DFT results

| Formula | Space group | System | Method | Density of states within about 0.2 eV of the Fermi level [states/eV per atom] |
|---|---|---|---|---|
| Ti$_3$Pt | Pm-3n | uniaxial [111] strain of +3%, laterally clamped | rev-vdW-DF2 | 1.259 |
| WSiC$_2$ | P3m1 | - | WC | 0.336 |